copper mercury thallium telluride (CuHgTlTe3) (Cm), using the CuHgInTe3 cell parameters by r²SCAN -> mean nearest-neighbor separation 2.649 Å, ⟨d_NN⟩ (Tl site, 4-fold coordination) 2.885 Å
intermetallic Hg3AlSn4 (Cmmm), using the In3AlSn4 cell parameters by GGA-PBEsol -> mean nearest-neighbor separation 3.121 Å, ⟨d_NN⟩ (Hg site, 12-fold coordination) 3.355 Å
Ca6In2O (Fm-3m), +2% biaxial strain in the (110) plane, other dimensions held by r²SCAN -> mean nearest-neighbor separation 2.674 Å, minimum first-shell distance around Ca 2.428 Å, largest Ca–ligand distance in the first coordination shell 2.444 Å
titanium monosilicide (P4/mmm), using the TiAl cell parameters by r²SCAN -> mean nearest-neighbor separation 2.810 Å, ⟨d_NN⟩ (Si site, 12-fold coordination) 2.832 Å
intermetallic Ti4NbCo5 (P4/mmm), (100)-plane biaxial strain: -2.4%, cell clamped out of plane by GGA-PBEsol -> mean nearest-neighbor separation 2.477 Å, minimum first-shell distance around Ti 2.413 Å, largest Ti–ligand distance in the first coordination shell 2.497 Å
Al2TeS (P4/mmm), using the Hg2TeS cell parameters by r²SCAN -> mean nearest-neighbor separation 2.918 Å, ⟨d_NN⟩ (Al site, 6-fold coordination) 2.923 Å
barium strontium magnesium oxide (BaSr2Mg3O6) (C2), +1.5% [100]/[010] shear strain by HSE -> mean nearest-neighbor separation 2.089 Å, minimum first-shell distance around Sr 2.498 Å, largest Sr–ligand distance in the first coordination shell 2.538 Å
CB4Cl6O (R3m), +3% [0001]/[11-20] shear strain by HSE06+D3 -> mean nearest-neighbor separation 1.613 Å, minimum first-shell distance around O 1.132 Å, largest O–ligand distance in the first coordination shell 1.132 Å
intermetallic Ta5Cr2 (R-3m), using the Ta5Mo2 cell parameters by r²SCAN -> mean nearest-neighbor separation 2.691 Å, ⟨d_NN⟩ (Cr site, 8-fold coordination) 2.774 Å
iron germanide (Fe13Ge3) (Pm-3m), uniaxial [110] strain of +1.5%, laterally clamped by r²SCAN -> mean nearest-neighbor separation 2.482 Å, minimum first-shell distance around Fe 2.453 Å, largest Fe–ligand distance in the first coordination shell 2.572 Å
intermetallic TiCo2Al (Fm-3m), using the TiPt2Al cell parameters by r²SCAN (remark: doubtful) -> mean nearest-neighbor separation 2.703 Å, ⟨d_NN⟩ (Co site, 8-fold coordination) 2.703 Å
vanadium monosulfide (P6_3mc), ↑↑↓↓ spin order by GGA-PBEsol -> mean nearest-neighbor separation 2.294 Å
intermetallic DyCu2Ga2 (I4/mmm), using the DyCu2Si2 cell parameters by GGA-PBEsol -> mean nearest-neighbor separation 2.484 Å, ⟨d_NN⟩ (Ga site, 5-fold coordination) 2.356 Å
GdOH (R-3m), on the lattice of AcOH by GGA-PBEsol -> mean nearest-neighbor separation 2.321 Å, ⟨d_NN⟩ (Gd site, 8-fold coordination) 2.566 Å
intermetallic MgAu2Ga (Fm-3m), using the MgAu2Al cell parameters by r²SCAN -> mean nearest-neighbor separation 2.784 Å, ⟨d_NN⟩ (Ga site, 8-fold coordination) 2.784 Å
intermetallic ZrIrNiSn (R3m), uniaxial [11-20] strain of +2.4%, laterally clamped by GGA-PBEsol -> mean nearest-neighbor separation 2.710 Å, largest Zr–ligand distance in the first coordination shell 3.235 Å
dichromium boride (I4/mcm), uniaxial [001] strain of +2%, laterally clamped by r²SCAN -> mean nearest-neighbor separation 2.181 Å, minimum first-shell distance around B 2.161 Å, largest B–ligand distance in the first coordination shell 2.191 Å
corundum-type indium(III) oxide, +6.75% [1-100]/[11-20] shear strain by HSE -> mean nearest-neighbor separation 2.111 Å, minimum first-shell distance around O 2.104 Å, largest O–ligand distance in the first coordination shell 2.302 Å
niggliite (SnPt), (11-20)-plane biaxial strain: +2.25%, cell clamped out of plane by r²SCAN -> mean nearest-neighbor separation 2.793 Å, minimum first-shell distance around Sn 2.793 Å, largest Sn–ligand distance in the first coordination shell 2.798 Å
ZrVCN (P4mm), using the TiZrCN cell parameters by r²SCAN -> mean nearest-neighbor separation 2.102 Å, ⟨d_NN⟩ (V site, 6-fold coordination) 2.218 Å
Cu2Ge2PBi3 (C2), on the lattice of Cu2Sn2PBi3 by r²SCAN -> mean nearest-neighbor separation 2.494 Å, d_avg (Ge site to first-shell neighbours) 2.401 Å
yttrium tantalum oxide (Y3TaO7) (Cmcm), +4.5% [001]/[100] shear strain by HSE -> mean nearest-neighbor separation 2.085 Å, minimum first-shell distance around O 1.966 Å, largest O–ligand distance in the first coordination shell 2.359 Å
orthorhombic TiNiSi (Pnma), +3.6% shear strain between [010] and [001] by r²SCAN -> mean nearest-neighbor separation 2.364 Å, minimum first-shell distance around Ti 2.559 Å, largest Ti–ligand distance in the first coordination shell 2.928 Å
titanium manganese telluride (TiMn2Te6) (C2/m), +4.5% [010]/[001] shear strain by rev-vdW-DF2 -> mean nearest-neighbor separation 2.655 Å, minimum first-shell distance around Te 2.641 Å, largest Te–ligand distance in the first coordination shell 2.775 Å